DFT results

Al₃SbAs₂ (P3̄m1, no. 164), P3̄m1 site ordering, fraction of unlike pairs = 17%
functional: TPSS
remark: doubtful: it includes the strain energy of another functional's geometry
energy relative to the P-3m1 order with 33% unlike pairs: 7.019 meV/atom

AlCr₂ (P3̄m1, no. 164), ferromagnetic alignment
functional: DFT (LDA)
calculated band gap: 0.00 eV

ordered Cd₀.₄Hg₀.₄Zn₀.₂Se (I4̄m2, no. 119)
functional: DFT (LDA)
calculated band gap: 0.00 eV

CdCuHf (P6̄2m, no. 189), same cell size and shape as HfCuZn
functional: DFT (PBEsol)
density of states within about 0.2 eV of the Fermi level: 0.656 states/eV per atom

AuAg₂ (P3̄m1, no. 164)
functional: r²SCAN+SOC
density of states within about 0.2 eV of the Fermi level: 0.262 states/eV per atom

Hg₂Zn₂Cd₂S₃Se₃ (P1, no. 1), P1 site ordering, fraction of unlike pairs = 56%
functional: DFT (PBEsol)
volume: 24.7 Å³ per atom

GaAl4N2P3 (I-4m2), +1% uniaxial strain along [001]
functional: PBE0
calculated smallest direct gap: 1.208 eV

Sc2Ir11AuIn2 (I4/mmm)
functional: PET-OMat-S (machine-learned potential)
elastic constant C44: 133.8 GPa
Poisson's ratio (Hill average): 0.308
longitudinal speed of sound in a polycrystal: 4.475 km/s
transverse speed of sound in a polycrystal: 2.357 km/s
elastic Debye temperature: 312.8 K

C9H8BrNO (P-1), at 6 GPa
functional: r²SCAN+D3(BJ)
lowest optical phonon at the zone centre (negative if imaginary): 77.68 cm⁻¹

InBiS2 (P2/c)
functional: PET-MAD-S 1.6 (machine-learned potential)
formation energy: -0.53 eV per atom

RuPtRhAl (F-43m)
functional: hybrid DFT (HSE06)
calculated band gap: 0.00 eV

Ru₄MoGe₃ (I4/mmm, no. 139)
functional: DFT (PBEsol)
density of states within about 0.2 eV of the Fermi level: 0.823 states/eV per atom
largest spin moment on one atom: 0.790 μB